PBEsol gives RbGaTe2 [I4/mcm] a computed electronic band gap of 0.72 eV.

HSE06 predicts that ZrVB4 [Immm] (on the lattice of TaVB4) has a computed electronic band gap of 0.00 eV.